DFT results

With r2SCAN, we obtain for a MoSe₂–MoS₂ alloy (40% MoS₂) with tantalum and oxygen doping levels of 10^20.7 and 10^16.3 cm⁻³, respectively, grown at 1100 °C (anion share 0.3, hydrogen pressure 10^−4 bar) and post-annealed at 675 °C (remark: hydrogen from H2 or its compound with the anion, whichever gives it the lower chemical potential; in holes, at the solubility limit) a log₁₀(doping limit/cm⁻³) of 20.95.